Formula  Symmetry  Case  Theory  Remark  Result
YPd$_2$Ge$_2$  I4/mmm  (100) face, 4.2-Å-thick slab  r2SCAN meta-GGA  -  average nearest-neighbor distance 2.537 Å; geometric slab thickness excluding atomic radii 2.715 Å; shortest interatomic distance 2.464 Å
Na$_2$SrPbCl$_6$  R3  neutral Na vacancy (site 1 of 2), 40-atom simulation cell  DFT (PBEsol)  doubtful: the moment doesn't fit the electron count, so bands are partly filled on this k-mesh  net μ$_{spin}$ per cell 0.834 Bohr magnetons; maximum atom-resolved spin moment 0.044 Bohr magnetons
BaSrMg4  F-43m  neutral Mg vacancy, 24-atom cell  HSE06 hybrid DFT  -  electronic DOS in a window of about ±0.4 eV centered on the Fermi energy 0.716 states/eV per atom
TiNb$_2$TaC$_4$  P4/mmm  Ti-site W, 12.5% W substitution  r2SCAN+SOC  -  electronic DOS in a window of about ±0.4 eV centered on the Fermi energy 0.326 states/eV per atom
TlAlPo$_2$  I4/mcm  (100) face, 8.6-Å-thick slab  DFT-LDA  doubtful: it includes the strain energy of another functional's geometry  specific surface energy 0.28 J/m^2
InS  R-3m  sheet, 1 layer  r2SCAN+D3(BJ)  -  electron affinity χ 4.42 eV
TlCrO2Cl2  Pmm2  sheet, 1 layer  vdW-DF2  -  magnetic moment 0.50 μ_B/atom
HfAgZn  -  (10-10) film, about 13 Å thick (on the ordered crystal's own axes)  optB88-vdW  -  electronic DOS in a window of about ±0.2 eV centered on the Fermi energy 0.767 states/eV per atom
YPt$_5$As  P4/mmm  As-site Si, 1-in-4 replacement  r2SCAN+SOC  -  electronic DOS in a window of about ±0.4 eV centered on the Fermi energy 0.222 states/eV per atom
AgCu$_5$P  P4/mmm  -  r2SCAN+D3(BJ)-ATM  -  electronic DOS in a window of about ±0.4 eV centered on the Fermi energy 0.321 states/eV per atom
Ca$_2$NbN$_3$  C2/c  -  TPSS  -  electron band mass 0.52 mₑ
Ir$_2$Pt  I4/mmm  -  DFT (PBEsol)  -  average volume per atom 14.4 Å^3/atom
Ge$_2$Si$_3$  C2/c  (110) face, H-passivated thin film, t = 9.4 Å  TM  doubtful: it includes the strain energy of another functional's geometry  surface formation energy with respect to the bulk and H$_2$ molecules 0.299 J/m^2
CsLi$_2$Sb  Pmmn  -  HSE06 hybrid DFT  -  unit-cell edge length a 4.800 Å; lattice parameter b 7.542 Å; c 7.028 Å; crystallographic density D$_x$ 3.506 g/cm3; average nearest-neighbor distance 3.002 Å; shortest interatomic distance 2.787 Å
Co$_2$PdNi$_2$  I4/mmm  (001) face, 8.8-Å-thick slab  DFT (PBEsol)  -  magnetic moment 1.07 μ_B/atom
Hg$_8$N$_4$I$_3$Cl  P$\bar{3}$m1  -  PET-OMat-S (machine-learned potential)  doubtful: the cell and its end members may not have kept one structure  mixing enthalpy with respect to P63/mmc Hg$_2$NCl and P63/mmc Hg$_2$NI 1.326 meV atom⁻¹
CaMnSb2  P4/nmm  (100) surface, 4.3 Å film  DFT (PBEsol)  not the ground state  electronic DOS in a window of about ±0.2 eV centered on the Fermi energy 0.389 states/eV per atom; maximum atom-resolved spin moment 3.364 Bohr magnetons
Al6PAs5  C222  Si substituting for Al (next to 3 As and 1 P), 1 in 12  HSE06 hybrid DFT  -  computed largest gap near E$_F$ 1.810 eV; computed energy gap between occupied and unoccupied states 0.000 eV
PdCu$_8$  I4/mmm  -  r2SCAN+rVV10  doubtful: it includes the strain energy of another functional's geometry  ΔH$_f$ -0.04 eV/atom
Sr$_2$Bi$_2$O$_2$S$_3$  C2/m  -  DD-RSH-CAM  -  computed largest gap near E$_F$ 2.241 eV; computed energy gap between occupied and unoccupied states 2.241 eV
Rb$_5$TlCl$_2$Br$_4$  Cm  -  r2SCAN meta-GGA  -  ΔH$_f$ -1.96 eV/atom
Ga$_2$SeTe$_2$  Cc  (010) face, 14.0-Å-thick slab  HISS  doubtful: it includes the strain energy of another functional's geometry  specific surface energy 0.51 J/m^2
TaCoSi  Pnma  neutral Ta vacancy, vs. pure elements, 24 atoms/cell  MS0  doubtful: it includes the strain energy of another functional's geometry  defect formation energy 3.77 eV
VAlO$_3$  P2$_1$/m  (100) face, 19.6-Å-thick slab  HISS  not the ground state  maximum atom-resolved spin moment 1.701 Bohr magnetons
Ta$_4$Pt$_4$Al$_3$In  P$\bar{4}$3m  -  TASK  -  orientationally averaged effective hole mass (harmonic average) 0.264 mₑ
Hf2NbAl  P4/mmm  neutral Nb vacancy, 32-atom cell  EV93  -  electronic DOS in a window of about ±0.4 eV centered on the Fermi energy 0.966 states/eV per atom
Pt$_6$Ga$_8$Si  R$\bar{3}$  -  r2SCAN meta-GGA  -  ΔH$_f$ -0.62 eV/atom
Ti$_3$C$_2$N  Immm  (010) face, 8.5-Å-thick slab  r2SCAN-L  -  workfunction 3.66 eV
HfNb$_2$Ge  -  (001)-cut slab, thickness: approx. 8 Å, indexing: ordered cell, substitution: Zr for outermost Nb  r2SCAN meta-GGA  -  electronic DOS in a window of about ±0.2 eV centered on the Fermi energy 0.979 states/eV per atom
In$_4$AlSb$_5$  I$\bar{4}$m2  (100) face, 9.1-Å-thick slab  HSE06 hybrid DFT  -  average nearest-neighbor distance 2.775 Å; geometric slab thickness excluding atomic radii 7.647 Å; shortest interatomic distance 2.651 Å
Pb$_4$Zr$_3$TiO$_{12}$  Cm  O-site S (site 2 of 7), 4.17% S substitution  DFT (PBEsol)  doubtful  computed largest gap near E$_F$ 2.028 eV; computed energy gap between occupied and unoccupied states 2.028 eV
AgCuSnTe$_3$  P2$_1$/m  (010) face, 4.3-Å-thick slab  PET-OMat-S (machine-learned potential)  -  specific surface energy 0.20 J/m^2